HSE06 ΔSCF on r²SCAN geometries run on InGaZnO4 [P2/m], Sn on Ga's site next to a vacancy of Ga, Ga and Zn ordered in rows, charge -2, atom: O with 2 Zn at 1.91 Å and 1 Sn at 1.98 Å, 2.0 Å from the defect (remark: such values missed their lab check) finished: ΔEB(O 1s) relative to the same site in the perfect lattice = -1.16 eV, O 1s BE shift referenced to the mean over O sites in the pristine host = -1.10 eV